DFT results

When AuCoS2 in R-3m, #166 is calculated with DFT-r2SCAN (remark: doubtful: it includes the strain energy of another functional's geometry), the heat of formation is -0.45 eV per atom.
We ran rVV10 on a sheet of Pd3V2S8 in P-3m1 (2 layers) and found that its cleavage energy is 0.47 J/m^2.
We ran HSE12s on a N dopant on an O site (N_O) (next to 2 Ti) in Sr3ScTi2O9 in P-3m1, #164 (1 in 18) and found that its average DOS within approximately ±0.4 eV of the Fermi level is 0.092 states/eV per atom.
When HfCo4Ag in F-43m, #216 is calculated with DFT-r2SCAN, the length of lattice vector a is 6.829 Å.